DFT results

- Au₂Al₂Sn [I4/mmm]: r2SCAN meta-GGA principal EFG component Vzz at the Au site -17.1 ×10²¹ V/m², ηQ(Au) 0.00, Au quadrupolar coupling constant CQ (absolute value) 227 MHz, highest-frequency Au NQR line 113 MHz
- Ba3SiO5 [I4/mcm], at 300 K: r2SCAN meta-GGA anharmonic linewidth/frequency (heat-capacity-weighted, %) 4.7
- Pb₂PoS [R3̄m]: r2SCAN+rVV10 electronic density of states N(EF) with SO coupling 0.02 per eV per atom
- TaCoNiZn [F4̄3m]: r2SCAN meta-GGA Curie point Tc 197 K, mean-field estimate of the ordering temperature 213 K, paramagnetic Curie temperature θp 213 K, magnon bandwidth W 74 meV, Dsw 404 meV Å², exchange constant A 6.2 pJ/m
- Zr6Rh7Ga16 [Fm-3m]: r2SCAN meta-GGA lowest-energy plasmon 16.71 eV
- rhombohedral BaTiO₃, Ba interstitial (Baᵢ), in the growth that favours it most: r2SCAN with HSE06 band edges formation energy for EF in the middle of the band gap 6.03 eV
- a-GaNbO₄ in contact with 4H-SiC: r2SCAN with hybrid band edges (remark: a learned potential made the glass; this method failed a lab check: barrier for electrons) conduction-band offset ΔEc (GaNbO₄ relative to 4H-SiC) 0.039 eV
- Ca₂AuSb [P4/mmm]: r2SCAN+rVV10 principal EFG component Vzz at the Au site -12.4 ×10²¹ V/m², ηQ(Au) 0.00
- Cu(111) bonded to LiGaO₂(100): r2SCAN+rVV10 (remark: this method failed a lab check: a work of adhesion's change between two substrates) interface separation energy 0.94 J m-2, work of adhesion (lesser of the work of separation and twice the metal surface energy) 0.94 J m-2, contact angle 119 degrees
- cubic La₂O₃, Y on the La site (Y_La), site 8a at 0 0 0, in the growth that favours it most: r2SCAN with HSE06 band edges defect formation energy at the valence band maximum (q = +2) -0.62 eV
- ErAu [Cmcm], 197Au Mössbauer spectrum: r2SCAN meta-GGA nuclear quadrupole splitting of Au 2.32 mm/s, principal EFG component Vzz at the Au site 21.8 ×10²¹ V/m², ηQ(Au) 0.11
- NiPt₄Al [Cmmm]: r2SCAN+SOC magnetocrystalline anisotropy constant 0.67 MJ/m³, magnetic anisotropy energy (MAE) 0.36 meV per magnetic atom
- α-quartz GeO₂, interstitial H atom next to P on the Ge site (Hᵢ–P_Ge): HSE06 hybrid DFT binding energy (positive if bound) for Fermi level at the host's own trapped hole's level -0.73 eV, binding energy (positive if bound) for Fermi level in the middle of the gap -0.73 eV
- SbO2F [Cc], F vacancy: DD-RSH-CAM (remark: further charges may be stable) (0/1+) CTL below the CBM 0.59 eV
- VRhGe [Pnma]: r2SCAN meta-GGA paramagnetic Curie temperature θp -347 K
- Ba5Bi2O10 [Cc], electrons: r2SCAN+SOC thermoelectric power at 900 K and a carrier density of 1e+18 cm⁻³ -590 μV K⁻¹, thermoelectric power at 900 K and a carrier density of 1e+19 cm⁻³ -393 μV K⁻¹, thermoelectric power at 900 K and a carrier density of 1e+20 cm⁻³ -202 μV K⁻¹, thermoelectric power at 900 K and a carrier density of 1e+21 cm⁻³ -42 μV K⁻¹
- β-Ga₂O₃, O vacancy next to Sn on the Ga site (V_O–Sn_Ga): r2SCAN meta-GGA (remark: Sn_Ga–v_O(+2) is lower with its parts further apart) metastable (1+/2+) CTL above the VBM 0.34 eV
- Sc6Al2N [Fm-3m]: r2SCAN meta-GGA rms atomic displacement of scandium per Cartesian direction at 298 K 0.084 angstrom, rms atomic displacement of aluminum per Cartesian direction at 298 K 0.084 angstrom, rms atomic displacement of nitrogen per Cartesian direction at 298 K 0.077 angstrom
- Cs₂Np₂ZrSe₆ [C2/m]: r2SCAN+rVV10 shifted to the HSE06 gap refractive index at a wavelength of 589 nm 2.04
- MgAl₂O₄ spinel [Fd3̄m], vanadium on the Mg site, in the growth that favours it most: r2SCAN with HSE06 band edges formation energy for EF in the middle of the band gap -0.07 eV
- NaIrH₂Cl₈ [C2/m], 193Ir Mössbauer spectrum: r2SCAN+rVV10 nuclear quadrupole splitting of Ir 4.40 mm/s, principal EFG component Vzz at the Ir site 28.5 ×10²¹ V/m², ηQ(Ir) 0.05
- Rb₂MnH₅ [P4/mmm], at 300 K: r2SCAN meta-GGA κL along a 2.3 W/mK, lattice thermal conductivity along the b axis 2.3 W/mK, phonon thermal conductivity parallel to c 2.9 W/mK
- CuGaBrCl₃ [P1]: r2SCAN+rVV10 rms atomic displacement of copper per Cartesian direction at 298 K 0.183 angstrom, rms atomic displacement of gallium per Cartesian direction at 298 K 0.135 angstrom, rms atomic displacement of bromine per Cartesian direction at 298 K 0.155 angstrom, rms atomic displacement of chlorine per Cartesian direction at 298 K 0.158 angstrom
- Ca3Ga5 [Cmcm]: HSE06+SOC undoped Seebeck coefficient at 300 K in the density-of-states scattering model 3 μV K⁻¹, undoped Seebeck coefficient at 600 K in the density-of-states scattering model 6 μV K⁻¹, undoped Seebeck coefficient at 900 K in the density-of-states scattering model 10 μV K⁻¹